First-principles data

- InTe (indium monotelluride) in P63/mmc: PBE+D3(BJ) energy difference ΔE with respect to the C2/m phase 5.41 meV/atom
- Y2Si2O7 in P21/m: GGA-PBEsol energy difference ΔE with respect to the C2/m phase 11.74 meV/atom
- CaIrO3-type Ga2O3 in Cmcm: PBEsol+D3(BJ) (remark: doubtful: it includes the strain energy of another functional's geometry) energy difference ΔE with respect to the C2/m phase 233.8 meV/atom
- L12 TiAl3 in Pm-3m: LAK (remark: doubtful: it includes the strain energy of another functional's geometry) energy difference ΔE with respect to the C2/m phase -252.4 meV/atom
- bridgmanite (magnesium metasilicate): MACE-MPA-0+D3(BJ) (machine-learned potential) energy difference ΔE with respect to the C2/m phase -41.00 meV/atom
- NbHf in R-3m: GGA-PBE (remark: doubtful: it includes the strain energy of another functional's geometry) energy difference ΔE with respect to the C2/m phase 32.92 meV/atom
- BiFeO3 (bismuth ferrite) in R3m: PET-OMat-S (machine-learned potential) energy difference ΔE with respect to the C2/m phase 17.92 meV/atom
- cubic SRO in Pm-3m: DFT-LDA (remark: not the ground state; doubtful: it includes the strain energy of another functional's geometry) energy difference ΔE with respect to the C2/m phase -0.56 meV/atom
- wolframite-type indium vanadate: GGA-PBEsol energy difference ΔE with respect to the C2/m phase 19.36 meV/atom
- FeNi in Pm-3m: GGA-PBEsol (remark: doubtful: it includes the strain energy of another functional's geometry) energy difference ΔE with respect to the C2/m phase 103.7 meV/atom
- HfO2 (hafnium oxide) in P42/nmc: r²SCAN (remark: doubtful) energy difference ΔE with respect to the C2/m phase -30.72 meV/atom
- Ag2Mg in P63/mmc: PET-OMAD-S (machine-learned potential) energy difference ΔE with respect to the C2/m phase 22.15 meV/atom
- Bi in Fm-3m: LAK (remark: doubtful: it includes the strain energy of another functional's geometry) energy difference ΔE with respect to the C2/m phase 273.7 meV/atom
- VO2 (vanadium dioxide) in Pnma: PET-OMat-S (machine-learned potential) (remark: doubtful: it relaxed to a cell whose proportions differ from the given one's by over 8%) energy difference ΔE with respect to the C2/m phase 18.06 meV/atom
- double perovskite TaInSr2O6: MACE-MPA-0 (machine-learned potential) energy difference ΔE with respect to the C2/m phase -5.78 meV/atom
- GaIn in R-3m: GGA-PBE energy difference ΔE with respect to the C2/m phase -1.62 meV/atom